At the mTASK level, F substituting for O (next to 3 Na, 2 Ni and 1 Pb) in Na2NiPbO4 (space group P2/m) (25% F) shows a net spin magnetization integrated over the cell of 1 μB and a largest on-site spin moment of 0.318 μB.